DFT results

With r2SCAN meta-GGA, we obtain for ScTi2 [Pmmn] a volume per atom of 19.6 Å^3/atom. With r2SCAN meta-GGA, we obtain for the calcium platinum aluminum germanide Ca2Pt4AlGe3 [P-4m2, No. 115] a volume per atom of 18.5 Å^3/atom.